formula	system	functional	remark	valence-band maximum relative to that of the wurtzite phase, aligned at the anions [eV]	conduction band minimum relative to that of the wurtzite phase, anion-aligned [eV]
Y-substituted Al0.83Sc0.17N in the zinc blende structure, with an Y cation site fraction of 4.17%	fully relaxed Al38Sc8Y2N48 supercell, one special quasi-random structure	HSE06 on r2SCAN+rVV10 geometries	not checked against measurements	0.02	-0.95
In-doped layered hexagonal GaN (4.17% of cation sites, layers held flat)	fully relaxed Ga46In2N48 supercell, one special quasi-random structure	HSE06 on r2SCAN+rVV10 geometries	not checked against measurements	0.45	-0.01